Computed values

At the DFT (r2SCAN) level, a single H atom trapped in an O vacancy in low-density amorphous InGaZnO4 (5.24 g cm⁻³) (charge -1, with H bonded to Ga at 1.68 Å, Zn at 1.97 Å, and 2.55 Å from the nearest O) (remark: a learned potential made the glass; this method's wavenumbers just missed their lab check) shows a highest hydrogen mode frequency, harmonic of 1356 1/cm and a Bader net charge on hydrogen of -0.48 e.
At the ωB97M-V//ωB97X-D3(BJ) level, cleavage of free Ta(NH2)4⁺ into Ta(NH2)3 and NH2 with the charge remaining on Ta(NH2)3 (remark: not checked against measurements) shows a dissociation energy at 0 K of 4.58 eV.
According to transition-state theory with Eckart tunneling on r2SCAN-D4//ωB97X-D3(BJ), the gas-phase reaction Si(CH3)2(N(CH3)2)2 + SiH3OH → Si(CH3)2(OSiH3)(N(CH3)2) + HN(CH3)2 (second reactant: a molecular model of a lone silanol, in its smallest model; surface modeled: silica) (remark: not checked against measurements; part of the path wasn't followed, so the barrier may be higher) has a log10 k_HPL at 100 °C (k in cm³/molecule/s) of -21.8, a log10 k_HPL at 200 °C (k in cm³/molecule/s) of -20.5, a log10 k_HPL at 300 °C (k in cm³/molecule/s) of -19.7 and a log10 k_HPL at 400 °C (k in cm³/molecule/s) of -19.1.
At the transition-state theory on HSE06-D3(BJ) on r2SCAN+rVV10 geometries level, one P atom on free-standing monolayer h-BN with a single B vacancy (remark: not checked against measurements; only between two bound sites, not for getting free; leaving the opening costs more; rough, by a factor of ten or more; no tunnelling) shows a log10 of the jump frequency in s⁻¹ from the landing site over the through-membrane barrier at 25 °C of -59.6 and a log10 of the jump frequency in s⁻¹ from the landing site over the through-membrane barrier at 400 °C of -19.2.
According to optB88-vdW//rev-vdW-DF2, the reaction Ru(CH3)(Cp)* → Ru(Cp)* + CH3* on Ru(0001) (remark: the same calculation in rev-vdW-DF2 missed its lab check; no saddle, as the path falls straight to the products) has a barrier along the proposed path, relative to the adsorbed reactant of 0.33 eV.
At the r2SCAN with spin–orbit coupling level, A15 Mo3Sn (Pm-3n) (r2SCAN structure) shows an areal ballistic conductance for transport normal to the (001) plane of 0.769 ×10¹⁵ S/m², an areal ballistic conductance for transport normal to the (110) plane of 0.740 ×10¹⁵ S/m² and an areal ballistic conductance for transport normal to the (111) plane of 0.738 ×10¹⁵ S/m².
According to HSE06 on r2SCAN geometries, an In atom (bonded to 5 O at 2.08 to 2.24 Å) (the lower in coupling of 2 such) in amorphous 5:1:3 indium-gallium-zinc oxide (defect-free, quenched sample 2) (remark: such values missed their lab check, which had only other elements; a learned potential made the glass; the sign means little, as η is near 1) has a ¹¹⁵In NQCC (C_Q) of -289 MHz.
According to DD-PBE0 on HSE06 geometries, Sn substituting for Si in β-trisilicon tetranitride (#176) (charge -1, spin 1/2, about Cs symmetry, nucleus: Si with 4 N at 1.69 to 1.77 Å, 3.0 Å from the atom with the most spin, mean of 2 alike) (remark: this charge is never the stable one; the isotropic part lacks core polarization) has a Fermi-contact hyperfine coupling a for silicon-29 of -2.12 MHz and an axial component b of the ²⁹Si hyperfine tensor (A∥ = a + 2b) of -0.96 MHz.
At the RPBE level, diffusion of the Al vacancy along the coincidence interface of Al3Sc(111) with N-terminated TiN(111) (matched at 1:4 surface cells, rotated by 0°, TiN strained by -3.4% and -3.4%) (remark: the same calculation in r2SCAN missed its lab check; an idealized interface) shows a segregation energy relative to the same defect in bulk Al3Sc (negative = favourable) of -0.47 eV.
At the CCSD(T)//PBE0-D3(BJ) level, the gas-phase reaction PMe2(CF3) → PMe2 + CF3 shows a bond dissociation enthalpy at 298 K of 317.8 kJ/mol.
At the r2SCAN-D4//PBE0-D3(BJ) level, the gas-phase reaction Zr(NMe2)4 + NH3 → Zr(NH2)(NMe2)3 + HNMe2 (remark: not checked against measurements; the saddle lies below the separated products; the barrier from the reactants' complex may be much higher) shows a HTS − ΣH(separated reactants) at 298 K, one step of 5.3 kJ/mol.
According to DFT (r2SCAN), a Zn atom (bonded to 4 O at 1.88 to 2.13 Å) in amorphous 2:2:1 indium-gallium-zinc oxide (defect-free, quenched sample 6) (remark: such values missed their lab check; a learned potential made the glass; the sign means little, as η is near 1) has a QCC C_Q for Zn-67 of -22.2 MHz and a quadrupole asymmetry parameter η of 0.99.